Mg2TeO5 [C2/c] / r2SCAN / shear modulus of elasticity: 75 GPa / modulus of elasticity in tension: 190 GPa
HgGaSbTe [Pmn2_1] / r2SCAN+rVV10 / shear modulus of elasticity: 21 GPa / modulus of elasticity in tension: 54 GPa
RbIO2F2 [Pca2_1] / r2SCAN+rVV10 / shear modulus of elasticity: 9 GPa / modulus of elasticity in tension: 24 GPa
ordered CuInTe0.5S1.5 [C2] / r2SCAN / shear modulus of elasticity: 26 GPa / modulus of elasticity in tension: 68 GPa
Fe2Ir [I4/mmm] / r2SCAN / shear modulus of elasticity: 102 GPa / modulus of elasticity in tension: 266 GPa
LaYTe3 [Pnma] / r2SCAN / shear modulus of elasticity: 28 GPa / modulus of elasticity in tension: 72 GPa
Y3Bi2Te [P-3m1] / r2SCAN+rVV10 / shear modulus of elasticity: 37 GPa / modulus of elasticity in tension: 93 GPa
SrAu2O4 [I4_1/a] / r2SCAN+U / shear modulus of elasticity: 45 GPa / modulus of elasticity in tension: 119 GPa
HfNbInC [P-3m1] / r2SCAN / shear modulus of elasticity: 106 GPa / modulus of elasticity in tension: 258 GPa
La3Pt4 [R-3] / r2SCAN / shear modulus of elasticity: 24 GPa / modulus of elasticity in tension: 66 GPa
SrGeSe2 [P2_1/c] / r2SCAN+rVV10 / shear modulus of elasticity: 15 GPa / modulus of elasticity in tension: 38 GPa
SrN2 [I4/mmm] / r2SCAN / shear modulus of elasticity: 38 GPa / modulus of elasticity in tension: 98 GPa
La4Co3O9 [Pnma] / r2SCAN+U / shear modulus of elasticity: 48 GPa / modulus of elasticity in tension: 127 GPa
Ti3Se2S4 [P3m1] / r2SCAN+rVV10 / shear modulus of elasticity: 28 GPa / modulus of elasticity in tension: 67 GPa
cubic perovskite AgMgF3 / r2SCAN+rVV10 / shear modulus of elasticity: 46 GPa / modulus of elasticity in tension: 120 GPa
Bi2ZnO5 [Pbca] / r2SCAN / shear modulus of elasticity: 42 GPa / modulus of elasticity in tension: 111 GPa
Tc5Si3 [I4/mcm] / r2SCAN / shear modulus of elasticity: 112 GPa / modulus of elasticity in tension: 297 GPa
SrLaMgNbO6 [Pc] / r2SCAN / shear modulus of elasticity: 81 GPa / modulus of elasticity in tension: 206 GPa
La4Al3O10 [I4/mmm] / PBEsol / shear modulus of elasticity: 106 GPa / modulus of elasticity in tension: 269 GPa
TbAuSb2 [P4/nmm] / r2SCAN / shear modulus of elasticity: 29 GPa / modulus of elasticity in tension: 77 GPa
Mn3Fe3Ga2 [P-4m2] / r2SCAN / shear modulus of elasticity: 42 GPa / modulus of elasticity in tension: 113 GPa
Mg3Au2In [Pmc2_1] / r2SCAN / shear modulus of elasticity: 19 GPa / modulus of elasticity in tension: 52 GPa
Ti4NiSb2 [I4/mcm] / r2SCAN / shear modulus of elasticity: 60 GPa / modulus of elasticity in tension: 149 GPa
La4SbTe2 [I-42d] / r2SCAN+rVV10 / shear modulus of elasticity: 33 GPa / modulus of elasticity in tension: 84 GPa